## Sc6Se2S3 in C2/m
r2SCAN+D3(BJ) results
calculated band gap: 0.00 eV

## BaSn2Ge in I-42m, #121
r2SCAN meta-GGA results
volume: 29.6 Å³ per atom

## gamma-CuTi-type TiAg, Mg_Ti defect, site fraction 1/16
r2SCAN meta-GGA results
density of states within about 0.4 eV of the Fermi level: 0.529 states/eV per atom

## Nb4Rh4As3P in Pm
r2SCAN meta-GGA results
formation energy: -0.75 eV per atom

## Fe7Ni2 in P-3m1, #164
DFT (PBEsol) results
formation energy: 0.06 eV per atom

## Co2Ni3PtSi6 in Pm, #6
r2SCAN meta-GGA results
formation energy: -0.42 eV per atom

## Ag3SeF2 in Immm, (010) surface, 5.2 Å film
r2SCAN meta-GGA results
density of states within about 0.2 eV of the Fermi level: 0.241 states/eV per atom

## pseudowollastonite-type SrSiO3, Y_Sr defect (site 1 of 2), site fraction 1/6
MACE-MPA-0 (machine-learned potential) results
substitution energy: 0.00 eV

## Cd3HgSe2Te2 in Pm, #6, Hg_Cd^{0} defect (site 3 of 3), 32-atom simulation cell
HSE06 hybrid DFT results
calculated widest gap near the Fermi level: 0.467 eV
calculated gap between filled and empty levels: 0.467 eV

## Sc8P4Se3S in Fmm2, #42
HSEsol results
remark: doubtful: it includes the strain energy of another functional's geometry
energy of mixing from Sc2PSe and Sc2PS in the Pmmn structure: 3.388 meV/atom

## CaMn2NP in Cmcm, #63
BEEF-vdW results
magnetic moment: 0.60 μB per atom

## Ba2SrMg in P4/mmm, (110) surface, 12.2 Å film
r2SCAN meta-GGA results
work function: 2.51 eV

## Sr3LaFe4O12 in Im-3m, #229, N_i^{0} defect, 40-atom simulation cell
BEEF-vdW results
remark: doubtful: a missing or small moment may come from starting with too little spin, or none
density of states within about 0.4 eV of the Fermi level: 0.387 states/eV per atom
spin polarisation near the Fermi level: -40.68 %
net spin moment of the cell: 27.25 μB

## Zr4NiCu in I422, #97
DFT-LDA results
density of states within about 0.4 eV of the Fermi level: 1.213 states/eV per atom

## Y2CoNi3Si2Ge2 in I212121, #24
optPBE-vdW results
density of states within about 0.4 eV of the Fermi level: 0.539 states/eV per atom
spin polarisation near the Fermi level: -0.14 %
largest spin moment on one atom: 0.627 μB

## Au3Ag2Bi3 in P63/mcm, #193, Au_Ag^{0} defect, 32 atoms per supercell, pure elements as reference
r2SCAN-L results
remark: doubtful: it includes the strain energy of another functional's geometry
formation energy: 0.08 eV

## BiAsS3(001) surface in Pnma, #62, 6.5 Å thick film
r2SCAN meta-GGA results
electron affinity: 4.66 eV

## Hf2Nb2C3(001) surface in C2/m, #12, 10.7 Å thick film
rev-vdW-DF2 results
density of states within about 0.2 eV of the Fermi level: 0.605 states/eV per atom

## FeGa2Al6 in P-62m, (10-10) surface, 12.1 Å film
MS-B86bl results
remark: doubtful: it includes the strain energy of another functional's geometry
surface energy: 0.91 J/m²

## cubic BaFeO3 in Pm-3m, #221, Cs_Ba defect, site fraction 1/8
BEEF-vdW results
remark: doubtful
density of states within about 0.4 eV of the Fermi level: 0.301 states/eV per atom
spin polarisation near the Fermi level: -22.57 %

## Sr2HfTe4(100) surface in Pbam, #55, 8.2 Å thick film
HSE12s results
calculated band gap: 1.64 eV

## MgZn5S3Se3 in Cm, #8
MACE-MPA-0 (machine-learned potential) results
bulk modulus: 61 GPa

## Rh8Ni in I4/mmm, #139
r2SCAN+rVV10 results
volume: 13.3 Å³ per atom

## Ga3As2Sb in P31m, (10-10) surface, 18.5 Å film
r2SCAN meta-GGA results
surface energy: 0.51 J/m²

## ScNi6Si6 in P6/mmm, #191, Pt_Ni defect, 16.7% Pt substitution
DFT-LDA results
density of states within about 0.4 eV of the Fermi level: 0.463 states/eV per atom

## Co3Ni4Cu in P4mm, #99, Rh_Co defect (next to 8 Co and 4 Cu), 16.7% Rh substitution
AM05 results
density of states within about 0.4 eV of the Fermi level: 1.259 states/eV per atom
spin polarisation near the Fermi level: -56.15 %
net spin moment of the cell: 13.51 μB
largest spin moment on one atom: 1.674 μB

## CaLa2Pd(100) surface in Pnma, #62, 11.1 Å thick film
HSE06 hybrid DFT results
density of states within about 0.2 eV of the Fermi level: 0.973 states/eV per atom

## Cu3Ni3Sb2 in Fmmm, #69
DFT (PBEsol) results
remark: doubtful: the cell and its end members may not have kept one structure
energy of mixing from Ni3Sb and Cu3Sb in the Pm-3m structure: 10.97 meV/atom

## SrNiCuZn in R3m, #160, Pt_Ni defect, site fraction 1/8
optB88-vdW results
remark: doubtful: it includes the strain energy of another functional's geometry
substitution energy: -1.18 eV

## MgSbSe2Br(010) surface in C2/m, #12, 7.9 Å thick film
HSE06 hybrid DFT results
electron affinity: 3.79 eV

## UFe2CSi(100) surface in Cmcm, #63, 3.7 Å thick film
r2SCAN meta-GGA results
remark: doubtful: it includes the strain energy of another functional's geometry
surface energy: 2.50 J/m²

## orthorhombic perovskite KNbO3, Mo_Nb defect, site fraction 1/6
PET-OMAD-S (machine-learned potential) results
substitution energy: 2.69 eV